Simulation summary

Formula	Case	Method	Remark	Result
shorted FeCAP made of (001)-oriented Pca21 Hf₀.₅Zr₀.₅O₂ and W(110) electrodes	8 cation planes thick, ordered alloy, at +2% biaxial strain, bcc W strained to fit the film, abrupt single-domain model, polarization counted from cubic fluorite, planes counted from the interface that the polarization points away from	r2SCAN+rVV10	not checked against measurements	local cation–anion polar displacement normal to the interface at cation plane 2 0.29 Å; local cation–anion polar displacement normal to the interface at cation plane 3 0.30 Å; local cation–anion polar displacement normal to the interface at cation plane 4 0.30 Å; local cation–anion polar displacement normal to the interface at cation plane 5 0.31 Å; local cation–anion polar displacement normal to the interface at cation plane 6 0.31 Å; local cation–anion polar displacement normal to the interface at cation plane 7 0.31 Å
shorted FeCAP made of (001)-oriented Pca21 Hf₀.₅Zr₀.₅O₂ and Mo(110) electrodes	8 cation planes thick, ordered alloy, bcc Mo strained to fit the film, abrupt single-domain model, polarization counted from cubic fluorite, polarized from bottom to top, with one O vacancy between cation planes 1 and 2 from the bottom, on a site that is threefold in the bulk, one per 79 Å², neutral cell, planes counted from the interface that the polarization points away from	r2SCAN+rVV10	not checked against measurements	local cation–anion polar displacement normal to the interface at cation plane 2 0.27 Å; local cation–anion polar displacement normal to the interface at cation plane 3 0.29 Å; local cation–anion polar displacement normal to the interface at cation plane 4 0.30 Å; local cation–anion polar displacement normal to the interface at cation plane 5 0.30 Å; local cation–anion polar displacement normal to the interface at cation plane 6 0.30 Å; local cation–anion polar displacement normal to the interface at cation plane 7 0.30 Å
ferroelectric Pca2_1 Hf₀.₅Zr₀.₅O₂(001) film sandwiched between Ti-terminated TiN(111) electrodes under short-circuit conditions	8 cation planes thick, ordered alloy, at +2% biaxial strain, rock-salt TiN strained to fit the film, abrupt single-domain model, polarization counted from cubic fluorite, planes counted from the interface that the polarization points away from	r2SCAN+rVV10	not checked against measurements	local cation–anion polar displacement normal to the interface at cation plane 2 0.23 Å; local cation–anion polar displacement normal to the interface at cation plane 3 0.24 Å; local cation–anion polar displacement normal to the interface at cation plane 4 0.24 Å; local cation–anion polar displacement normal to the interface at cation plane 5 0.24 Å; local cation–anion polar displacement normal to the interface at cation plane 6 0.23 Å; local cation–anion polar displacement normal to the interface at cation plane 7 0.22 Å
shorted FeCAP made of (001)-oriented Pca21 ZrO₂ and Mo(110) electrodes	6 cation planes thick, bcc Mo strained to fit the film, abrupt single-domain model, polarization counted from cubic fluorite, planes counted from the interface that the polarization points away from	r2SCAN+rVV10	not checked against measurements	local cation–anion polar displacement normal to the interface at cation plane 2 0.27 Å; local cation–anion polar displacement normal to the interface at cation plane 3 0.29 Å; local cation–anion polar displacement normal to the interface at cation plane 4 0.29 Å; local cation–anion polar displacement normal to the interface at cation plane 5 0.29 Å
ferroelectric Pca2_1 Hf₀.₅Zr₀.₅O₂(001) film sandwiched between O-terminated RuO₂(100) electrodes under short-circuit conditions	8 cation planes thick, ordered alloy, rutile RuO2 strained to fit the film, abrupt single-domain model, polarization counted from cubic fluorite, polarized from bottom to top, with one O vacancy in the outermost layer at the bottom interface, one per 79 Å², neutral cell, planes counted from the interface that the polarization points away from	r2SCAN+rVV10	not checked against measurements; the film became distorted at an interface	local cation–anion polar displacement normal to the interface at cation plane 2 0.13 Å; local cation–anion polar displacement normal to the interface at cation plane 3 0.21 Å; local cation–anion polar displacement normal to the interface at cation plane 4 0.21 Å; local cation–anion polar displacement normal to the interface at cation plane 5 0.21 Å; local cation–anion polar displacement normal to the interface at cation plane 6 0.21 Å; local cation–anion polar displacement normal to the interface at cation plane 7 0.20 Å